Calculated properties

crystal, system, theory, ²⁷Al quadrupolar coupling constant [MHz], integrated spin magnetization in the atom's Voronoi volume [electrons]
wurtzite AlN, "hafnium–zinc complex (Hf(Al)–Zn(Al)), charge -1, spin 1/2, about Cs symmetry, nucleus: Al with 4 N at 1.89 to 1.93 Å, 2.99 Å from the atom with the most spin, mean of 2 alike", r2SCAN on HSE06 geometries, -1.35, 0.119